According to DFT (r2SCAN), ScPtSb (F-43m) (on the lattice of ScNiSb) has a lowest optical phonon at the zone centre (negative if imaginary) of 200.2 cm⁻¹.